DFT results

| crystal | space group | functional | remark | energy of formation [eV/atom] |
|---|---|---|---|---|
| Zr3CN2 | I4/mmm | r²SCAN+rVV10 | doubtful: it includes the strain energy of another functional's geometry | -1.78 |